First-principles data

Q: What does DFT (r2SCAN) give for C15 CaIr2 [Fd-3m]?
A: The magnon stiffness is 980 meV Å² and the magnetic exchange stiffness (A$_{ex}$) is 3.3 pJ/m.

Task: estimate the DFT (r2SCAN) result for BaScV$_{2}$O$_{8}$ [P-3m1, trigonal].
Answer: magnon stiffness 617 meV Å² and magnetic exchange stiffness (A$_{ex}$) 1.2 pJ/m

Task: estimate the DFT (r2SCAN) result for Ni$_{5}$S$_{4}$ [I-42m, tetragonal].
Answer: magnon stiffness 254 meV Å² and magnetic exchange stiffness (A$_{ex}$) 0.91 pJ/m

Q: What does DFT (r2SCAN) give for Sr2MgSbO6 [R-3]?
A: The magnon stiffness is 564 meV Å² and the magnetic exchange stiffness (A$_{ex}$) is 1.8 pJ/m.

Task: estimate the DFT (r2SCAN) result for VPd14Al [P4/mmm].
Answer: magnon stiffness 1290 meV Å² and magnetic exchange stiffness (A$_{ex}$) 2.4 pJ/m

Task: estimate the DFT (r2SCAN) result for K$_{3}$Li$_{2}$ScF$_{9}$ [P-3m1, trigonal].
Answer: magnon stiffness 122 meV Å² and magnetic exchange stiffness (A$_{ex}$) 0.25 pJ/m

Q: What does DFT (r2SCAN) give for CaCrNiP$_{2}$ [I-4m2, tetragonal]?
A: The magnon stiffness is 728 meV Å² and the magnetic exchange stiffness (A$_{ex}$) is 7.0 pJ/m.

Task: estimate the DFT (r2SCAN) result for Sc$_{6}$MnGa$_{5}$ [Immm, orthorhombic].
Answer: magnon stiffness 526 meV Å² and magnetic exchange stiffness (A$_{ex}$) 2.2 pJ/m